When BaSrRu2O6 [Amm2, no. 38] is calculated with GGA-PBE (remark: doubtful: it includes the strain energy of another functional's geometry), the formation energy is -1.67 eV/atom.
When LiAg3Cl4 [C2/m, no. 12] is calculated with GFN1-xTB (tight binding) (remark: doubtful: it relaxed to a cell whose proportions differ from the given one's by over 8%), the hole mass (harmonic mean over directions) is 1.180 m_e, the shear modulus (Hill average) is 13.37 GPa and the Young's modulus (Hill average) is 36.82 GPa.
When SbNbCl4I4 [Pmmm, no. 47] is calculated with HSEsol, the calculated band gap is 0.00 eV.
We ran PET-OMAD-S (machine-learned potential) on TiTaMo2 [Pmmm, no. 47] and found that its volume is 15.8 Å³/atom.